Crystal & System & Functional & Remark & Result \\
\hline
single Ag atom on freestanding monolayer 1H-WS2 with one W and three adjacent S atoms removed from the upper face & - & rev-vdW-DF2 on r2SCAN+rVV10 geometries & not checked against measurements; leaving the opening costs more & permeation barrier through the sheet from the upper side, relative to the adsorption site where the atom lands 0.44 eV; Ea for penetration of the sheet from below, from the landing site 0.40 eV \\
hydrogenated amorphous silicon carbonitride (SiCN:H) with 39% H (modelled as Si36N22C28H54) & reaction Si-C + HBr → Si-Br + H-C of one molecule with one Si-C bond, at one 1.87 Å bond picked for a low product, with the attacked Si bonded to 1 H, 1 N and 2 C, and the leaving C to 4 Si at angles of 104°, 108° and 129° to the bond & r2SCAN+rVV10 & this method missed its lab check on reaction energies; the glass is a bond-switching model & ΔrG at 25 °C and gas partial pressures of 1 bar each -0.98 eV; ΔrG at 400 °C and gas partial pressures of 1 bar each -0.38 eV; ΔrG at 900 °C and gas partial pressures of 1 bar each 0.39 eV \\
bare W(110) & reaction [C5H14NSi]* + Hf(OtBu)4 → OtBu* + [C5H14NSi]Hf(OtBu)3* (Hf(OtBu)4 = tetrakis(tert-butoxo)hafnium) at a full inhibitor layer of (dimethylamino)trimethylsilane (bound by SiMe3(NMe2) → SiC5H14N* + ½ H2; 2.0 per nm²), 1.48 nm² cell, gas at 10 Pa & transition-state theory on rev-vdW-DF2//r2SCAN+rVV10 & not checked against measurements; from a constrained structure, not a true saddle; with estimated vibrations & log10 of the rate constant from the adsorbed state in s⁻¹ at 250 °C -18.6 \\
organosilicate glass (SiCOH) with one methyl group to each Si (modelled as Si22C22O33H66) & one Xe atom, at one cell's bottleneck, centred 1.92 Å from the nearest atom of the undisturbed glass, closest contact Xe to H 2.77 Å & rev-vdW-DF2 on r2SCAN+rVV10 geometries & not checked against measurements; the glass is a bond-switching model & percolation barrier for permeation through the glass, measured from the free gas 1.06 eV; diffusion activation energy ED (maximum along the most favourable pathway through the glass, measured from the most stable site) 1.17 eV \\